β-Si$_3$N$_4$ (0001) with surface densities of 6.0 nm⁻² for NH$_2$ and 6.0 nm⁻² for NH, F atom (in C5H4F3O2, which has no bond to the surface; bonded to C; one of 3 alike) of reacted trifluoroacetylacetone (enol) (split into C5H4F3O2 (with no bond to the surface) and H (on N)), at a coverage of 0.67/nm² by r2SCAN ΔSCF on r2SCAN+rVV10 geometries (remark: its lab check passed, but had no case like this; other products may be lower) -> F 1s BE (vs. E$_{vac}$ of the adsorbate-free surface, one-point calibration to experiment) 691.83 eV